{"formula": "a shorted capacitor of polar (Pca21) Hf0.5Zr0.5O2 (001) between Mo(110) electrodes", "case": "8 cation planes thick, ordered alloy, bcc Mo strained to fit the film, abrupt single-domain model, polarization counted from cubic fluorite, with W in place of all the outermost cations and 1 O added for each outermost cation at its top interface, polarized away from the top interface", "xc": "PBEsol on r²SCAN+rVV10 geometries", "remark": "not checked against measurements; the film became distorted at an interface", "shift of the top interface's electron barrier from the stoichiometric interface's [eV]": 0.77}